DFT results

We ran r2SCAN+rVV10 on a surface Co atom (bonded to 7 Si, and to Al of the adsorbate; 0.6 Å below the adsorbate-free surface's top heavy atom) beside intact adsorbed AlMeCl2 on (111)-oriented CoSi<sub>2</sub> with a bare surface ending in the atomic planes Si, Co, Si (at a coverage of 0.91/nm²) (remark: at best metastable, as a reacted form is lower) and found that its shortest bond length Co-Si is 2.25 Å, its longest bond length Co-Si is 2.36 Å and its bond length Co-Al (to the adsorbate) is 2.40 Å.